Calculations on P21/m TiS3(001) on Fd-3m Si(111) with r2SCAN+rVV10 with HSE06 band edges yield a hole barrier from TiS₃ into Si of 0.292 eV and an electron barrier from Si into TiS₃ of 0.263 eV.
With r2SCAN+rVV10 with HSE06 band edges, we obtain for F-43m CdS(100) on I4/mmm K2HgO2(001) a hole barrier from CdS into K₂HgO₂ of -0.942 eV and an electron barrier from K₂HgO₂ into CdS of -2.12 eV.
With r2SCAN+rVV10, we obtain for BeSe(110) grown on ZnRh₂O₄(110) a work of separation per unit area of 1.98 J m⁻², a shortest interatomic distance across the interface of 1.50 Å and an interfacial dipole of 0.0490 eV.
Calculations on SrSnO3/LaAl0.25Sc0.75O3 on LaAl0.25Sc0.75O3(001) with a dielectric-dependent hybrid + spin-orbit coupling (remark: this method failed a lab check: barrier for electrons) yield an electron barrier from SrSnO₃ into LaAl₀.₂₅Sc₀.₇₅O₃ of 2.47 eV.
Calculations on the MgTi₂O₅(001)/KNdS₂(0001) heterojunction with r2SCAN+rVV10 with HSE06 band edges (remark: 4f levels left out) yield a hole barrier from MgTi₂O₅ into KNdS₂ of -3.50 eV and an electron barrier from KNdS₂ into MgTi₂O₅ of -2.12 eV.
With r2SCAN+rVV10, we obtain for 1L ZrS₂/In(001) an ideal work of separation (unrelaxed) of 0.553 J m⁻², an out-of-plane spacing between the 2D layer and the electrode of 2.90 Å, a contact work function of 4.07 eV and a VL shift on addition of the two-dimensional layer of 1.20 eV.
Calculations on I4/mmm RbAgO(110) on P4/nmm PrOI(001) with r2SCAN+rVV10 yield a work of separation per unit area of 0.212 J m⁻², a shortest interatomic distance across the interface of 3.79 Å and an interfacial dipole of -0.0863 eV.
Calculations on Au(111) grown on Mg₃NF₃(100), lattice match 2 with r2SCAN+rVV10 yield a shortest interatomic distance across the interface of 2.44 Å and an interfacial dipole of 1.50 eV.